Simulation summary

formula; space group; case; functional; remark; result
GaAl2BP4; P3m1; -; GFN1-xTB (tight binding); -; volume 19.4 Å³ per atom
CeAu2Cd; Fm-3m, no. 225; -; PBEsol; doubtful: the average over energy may be far from the value at the Fermi level itself, and can even change the other way; density of states within about 0.2 eV of the Fermi level 2.002 states/eV per atom
ordered Sn0.25Si0.75; Cmcm, no. 63; -3% biaxial strain in the (001) plane; LAK; -; density of states within about 0.2 eV of the Fermi level 0.043 states/eV per atom
Sc4Zn3CdSn4; Imm2, no. 44; -; PET-MAD-S 1.6 (machine-learned potential); -; highest zone-centre vibration of the computed cell 247.5 cm⁻¹
Li2Tl2STe2Se; C2, no. 5; -; HSEsol; -; mean electron mass 0.20 electron masses
Pb2In2STe4; P-3m1, no. 164; -; rVV10; -; energy of formation -0.35 eV per atom
Zn4Sb2IBr; I-4; -; PBEsol; without LO-TO splitting; top optical phonon 241 cm⁻¹
TiCu2; Cmcm, no. 63; -; LDA; doubtful: it includes the strain energy of another functional's geometry; energy of formation -0.12 eV per atom
Ca4Cd4Si3Ge; I4mm, no. 107; -; PET-OMat-S (machine-learned potential); -; energy of formation -0.33 eV per atom
Cs2KPdCl5F; Cm, no. 8; on the lattice of Rb2KPdCl5F; r2SCAN; doubtful: the average over energy may be far from the value at the Fermi level itself, and can even change the other way; density of states within about 0.2 eV of the Fermi level 0.516 states/eV per atom
LaHf2In3; P4/mmm; -; PBEsol; without LO-TO splitting; top optical phonon 150 cm⁻¹
Ag2In2Te3Se; C2, no. 5; -; OFR2; -; energy of mixing from AgInTe2 and AgInSe2 in the I-42d structure 5.759 meV/atom
CaAs2S4; R-3m, no. 166; -; r2SCAN+D3(BJ); -; hole mass (harmonic mean over directions) 1.020 m_e
KrCl2; P42/mnm, no. 136; -; vdW-DF3-opt2; -; volume 41.1 Å³ per atom
Zr3TiFe2Al6; R3m; -; PBEsol; -; volume 16.0 Å³ per atom
TiGeO4; I-4m2; -2.4% biaxial strain in the (001) plane; PBEsol; without LO-TO splitting; top optical phonon 806 cm⁻¹
K2NaLiZn2Te4; C222, no. 21; -; r2SCAN; without LO-TO splitting; top optical phonon 341 cm⁻¹
Al2ScZn; F-43m, no. 216; -; vdW-DF3-opt2; -; volume 17.1 Å³ per atom
trigonal BaSi2; P-3m1; -; r2SCAN; -; "resistivity times mean free path, ρλ (in the basal plane) 26.58 10⁻¹⁶ Ω m²; resistivity times mean free path, ρλ (along c) 36.01 10⁻¹⁶ Ω m²"
Pd3Ag; Pm-3m, no. 221; -2.25% biaxial strain in the (001) plane; HSE06; -; volume 15.3 Å³ per atom
ordered Ba0.125Sr0.875Pb2; Pm, no. 6; -; PBEsol; -; volume 32.9 Å³ per atom
Cd4Zn2SeS3Te2; C2, no. 5; -4.5% biaxial strain in the (001) plane; MACE-MPA-0 (machine-learned potential); -; lowest optical phonon at the zone centre (negative if imaginary) 25.80 cm⁻¹
Cd5OTe4; I-4m2, no. 119; -; LDA; -; calculated smallest direct gap 0.405 eV
BaMgPtO3; C2/m, no. 12; -; PBEsol; doubtful; "mean electronic relative permittivity 6.410; mean lattice thermal conductivity at 300 K 3.330 W/(m K); mean lattice thermal conductivity at 300 K with a single isotope of each element 3.339 W/(m K); long-wavelength refractive index (mean over directions) 2.532"